Computed values

Within LDA, the (110) surface of tetragonal GeP in I4mm (5.0 Å film) is found to have a work function of 5.16 eV.
A (010)-cut slab of RuTa (thickness of about 10 Å, with substitution of the outermost Ru by Cu) was studied in r²SCAN, where its work function equals 4.57 eV.
A (10-10)-cut slab of Sn4AuCo (slab thickness ca. 8 Å, Miller indices {211} referred to the underlying cubic lattice) was studied in BEEF-vdW, where its work function equals 4.53 eV.
Within r²SCAN, the ZnMg2Si(010) surface in Amm2, no. 38 (5.8 Å thick film) is found to have a work function of 4.12 eV.